First-principles data

Rh3Pu (space group Pm-3m, cubic), +3.6% equibiaxial strain in (111) / PBEsol / D(E) averaged from about 0.2 eV below to about 0.2 eV above E_F: 4.172 states/eV per atom / average v_F: 0.945 10⁵ m/s / E_strained − E_unstrained: 33.14 meV/atom / average in-plane stress (σ_xx + σ_yy)/2 (tensile > 0): 9.080 GPa
TaP (tantalum phosphide) (space group Fm-3m, cubic) / LDA / D(E) averaged from about 0.2 eV below to about 0.2 eV above E_F: 0.650 states/eV per atom / average v_F: 7.420 10⁵ m/s / G_H: 85.03 GPa / Young's modulus (Voigt–Reuss–Hill average): 224.5 GPa / energy per atom referenced to the I41md structure: 531.3 meV/atom / polycrystalline Poisson's ratio ν (Hill average): 0.320